First-principles data

monoclinic BaCoF4 (Cc) by PBEsol+U → highest polar longitudinal frequency 490 cm-1
Nb2C (P-3m1), at 300 K by r²SCAN → median speed (heat carriers along the worst direction) 1.9 km/s, median lifetime (heat carriers along the worst direction) 47 ps